First-principles data

* PdTe2 (C2/m): r2SCAN+rVV10 electronic density of states at the Fermi level N(EF) 0.47 per eV per atom
* Bi2VTi4 (I4/mcm): DFT (r2SCAN) abs. cross section per particle volume (small sphere in water, 400–700 nm) 12 μm²/μm³, abs. cross section per particle volume (small sphere in water, 700–1350 nm) 3.5 μm²/μm³
* NpRa2NaO6 (Fm-3m): r2SCAN shifted to the HSE06 gap+SOC direct absorption coefficient at 589 nm 0.00 per μm, ideal solar cell efficiency for a 0.5 μm thick absorber with direct absorption only 4.6 %
* AlPdFeHf (F-43m): DFT (r2SCAN) number of 5d electrons per hafnium atom in filled states 3.1, mean energy of the filled hafnium 5d states measured from the Fermi level -2.70 eV, number of 3d electrons per iron atom in filled states 6.9, mean energy of the filled iron 3d states measured from the Fermi level -1.49 eV, number of 4d electrons per palladium atom in filled states 9.2, mean energy of the filled palladium 4d states measured from the Fermi level -4.26 eV
* Ga4Ni3Ca2 (Fmmm): DFT (r2SCAN) R at λ = 450 nm 53 %, R at λ = 550 nm 63 %, R at λ = 633 nm 66 %, R at λ = 650 nm 66 %
* Re6Cs4Se13 (C2/c): r2SCAN+rVV10 ΔHf -0.8 eV atom⁻¹
* PtIrCo2 (R-3m): DFT (r2SCAN) magnitude of ms(Co) with SOC 2.11 Bohr magnetons, magnitude of ms(Ir) with SOC 0.49 Bohr magnetons, magnitude of ms(Pt) with SOC 0.30 Bohr magnetons, total spin moment (SOC included) 4.72 μB per formula unit
* Cu6PdMn (P-6m2): DFT (r2SCAN) L* value 82, CIELAB a* -1, b* value 2, CIELAB chroma 2
* ZrCuNaSe2S (Cmcm): DFT (r2SCAN) mean Bader effective charge QB of Na 0.88 e, mean Bader effective charge QB of Cu 0.37 e, mean Bader effective charge QB of Zr 2.06 e, mean Bader effective charge QB of Se -1.07 e, mean Bader effective charge QB of S -1.17 e
* MgOs2O6 (P42/mnm): DFT (r2SCAN) mean Bader effective charge QB of Mg 1.77 e, mean Bader effective charge QB of Os 2.39 e, mean Bader effective charge QB of O -1.09 e
* ZrTh2B6C3 (P6/mmm): DFT (r2SCAN) interband imaginary permittivity ε″ at 3 eV 12, interband imaginary permittivity ε″ at 5 eV 8.4
* Ca4Te3Se (Cmmm): r2SCAN+rVV10 shifted to the HSE06 gap calculated E_onset − Eg 1.01 eV, photon energy hν at the 10 per micron onset of direct absorption 3.48 eV, direct absorption coefficient at 589 nm 0.00 per μm, ideal solar cell efficiency for a 0.5 μm thick absorber with direct absorption only 2.3 %